Crystal & Space group & Case & Theory & Result \\
\hline
RuNb$_{2}$ & No. 164 & at 2 GPa & HISS & density of electronic states g(E) within roughly 0.2 eV on either side of the Fermi level 0.283 states/eV per atom \\
PdMoV$_{2}$ & No. 123 & - & PBEsol+SOC & density of electronic states g(E) within roughly 0.2 eV on either side of the Fermi level 1.177 states/eV per atom; avg. Fermi velocity v$_{F}$ 2.742 10⁵ m/s \\
alpha-SnO & - & -1% uniaxial strain along [110] & r²SCAN & density of electronic states g(E) within roughly 0.2 eV on either side of the Fermi level 0.031 states/eV per atom \\
AlGa$_{2}$BSb$_{4}$ & No. 156 & +2% biaxial strain in the (0001) plane, other dimensions held & HSE06 & density of electronic states g(E) within roughly 0.2 eV on either side of the Fermi level 0.028 states/eV per atom; E(ε) − E(0) 9.099 meV per atom; average in-plane normal stress (+ tensile, − compressive) 2.671 GPa \\
Mo$_{4}$TiNb & No. 35 & - & r²SCAN & density of electronic states g(E) within roughly 0.2 eV on either side of the Fermi level 0.786 states/eV per atom; orientationally averaged unscreened plasma frequency 6.430 eV; product of resistivity and electron mean free path, averaged over directions 7.540 10⁻¹⁶ Ω m² \\
TiSn$_{2}$Se$_{4}$Te$_{2}$ & No. 12 & - & rVV10 & density of electronic states g(E) within roughly 0.2 eV on either side of the Fermi level 0.376 states/eV per atom \\
Ti2Ru2CN & Imm2 & - & HSE12s+SOC & density of electronic states g(E) within roughly 0.2 eV on either side of the Fermi level 0.459 states/eV per atom \\
Cu3Ga2Al & P4/mmm & on the lattice of Ni3Ga2Al & SCAN & density of electronic states g(E) within roughly 0.2 eV on either side of the Fermi level 0.300 states/eV per atom \\